| compound | symmetry | functional | formation energy [eV/atom] |
|---|---|---|---|
| tetragonal Ag2LiAsO4 | No. 121 | SevenNet-l3i5 (machine-learned potential) | -0.98 |
| orthorhombic Zn3MgS4 | No. 26 | SevenNet-l3i5+D3(BJ) (machine-learned potential) | -1.02 |